Calculated properties

compound & space group & method & remark & result \\
\hline
monoclinic CuMgP₂O₇ & P2₁/c & r2SCAN+U & - & maximum magnetic moment on an individual atom 0.76 μ_B; saturation magnetisation μ_0M_s 0.00 T; energy gain of the FM state over the most stable alternative spin configuration -4 meV per magnetic atom \\
Fe5(PO4)4 & P-1 & r2SCAN & - & maximum magnetic moment on an individual atom 3.65 μ_B; saturation magnetisation μ_0M_s 0.00 T; energy gain of the FM state over the most stable alternative spin configuration -11 meV per magnetic atom \\
orthorhombic intermetallic HfCrAl & Amm2 & r2SCAN & - & maximum magnetic moment on an individual atom 2.92 μ_B; saturation magnetisation μ_0M_s 0.27 T; abs(P(EF)) 6 % \\
orthorhombic barium molybdenum oxide Ba₂MoO₄ & Immm & r2SCAN+U & the magnetic order is undecided & maximum magnetic moment on an individual atom 1.08 μ_B; saturation magnetisation μ_0M_s 0.00 T; abs(P(EF)) 0.00 % \\
orthorhombic niobium molybdenum oxide NbMoO₄ & Cmmm & r2SCAN & - & maximum magnetic moment on an individual atom 1.44 μ_B; saturation magnetisation μ_0M_s 0.00 T; abs(P(EF)) 0.00 %; energy gain of the FM state over the most stable alternative spin configuration -85 meV per magnetic atom \\
cubic copper magnesium oxide CuMg₃O₄ & Pm3̄m & r2SCANh & the magnetic order is undecided & maximum magnetic moment on an individual atom 0.62 μ_B; saturation magnetisation μ_0M_s 0.00 T; energy gain of the FM state over the most stable alternative spin configuration -8 meV per magnetic atom \\
monoclinic intermetallic MnIr₂ & Cm & r2SCAN & - & maximum magnetic moment on an individual atom 3.70 μ_B; saturation magnetisation μ_0M_s 0.00 T; abs(P(EF)) 0.00 %; energy gain of the FM state over the most stable alternative spin configuration -328 meV per magnetic atom \\
Ti3Co4Zn & R-3m & r2SCAN & - & maximum magnetic moment on an individual atom 1.16 μ_B; saturation magnetisation μ_0M_s 0.23 T; abs(P(EF)) 96 %; energy gain of the FM state over the most stable alternative spin configuration 18 meV per magnetic atom \\